We ran PBEsol on Ga5ZnHf2 (Cmmm) (remark: doubtful: the cell and its end members may not have kept one structure) and found that its energy of mixing from HfGa3 and HfZn3 in the I4/mmm structure is 22.35 meV/atom.